Simulation summary

crystal & space group & system & theory & remark & result \\
\hline
orthorhombic iron arsenide & Pnma, no. 62 & constrained to the FeP lattice & vdW-DF-cx & doubtful & DOS near E$_F$ (about ±0.2 eV) 0.329 states/eV per atom \\
tetragonal ZrVN$_2$ & P4/mmm, no. 123 & - & PBE & - & DOS near E$_F$ (about ±0.2 eV) 0.736 states/eV per atom; Fermi-surface average of v$_F$ 3.669 10⁵ m/s; spin polarization around the Fermi energy 47.31 %; largest local magnetic moment (spin contribution) 1.233 μB \\